Computed values

crystal  system  functional  remark  IAO-derived net atomic charge q(C) in the ground state [e]
4H-SiC/SiO2 heterostructure formed on the polar faces  added C atom (bonded to 2 C at 1.38 to 1.45 Å and 1 Si at 1.86 Å; 2.4 Å into the 4H-SiC from the interface at the C face (000-1) of 4H-SiC) at interstitial C (charge 0; 2.4 Å into the 4H-SiC from the interface at the C face (000-1) of 4H-SiC) in a stack  DFT-HSE06  one small model of the interface  -0.29